Simulation summary

compound  space group  system  method  remark  ⁹¹Zr hyperfine interaction tensor eigenvalue closest to zero [MHz]  ⁹¹Zr hyperfine interaction tensor eigenvalue of second-largest magnitude [MHz]  largest-magnitude principal value of the ⁹¹Zr hyperfine tensor [MHz]
m-zirconium oxide  -  Os_{Zr}, charge -1, spin 1/2, about C1 symmetry, nucleus: Zr with 7 O at 2.06 to 2.26 Å, 3.19 Å from the atom with the most spin  HSE06  hardly checked against measurements for such a metal; the isotropic part is numerically unsure by about 3 MHz; the isotropic part lacks core polarization  -11.4  -12.4  -13.7
ordered Hf0.5Zr0.5O2  Pc  W_{Hf}-V_{Zr} associate, polar orthorhombic phase, Hf and Zr in alternate (001) planes, charge -3, spin 1/2, about C1 symmetry, nucleus: Zr with 7 O at 2.04 to 2.25 Å, 3.47 Å from the atom with the most spin  HSE06  hardly checked against measurements for such a metal; the isotropic part is numerically unsure by about 3 MHz; the isotropic part lacks core polarization  -11.8  -12.7  -14.3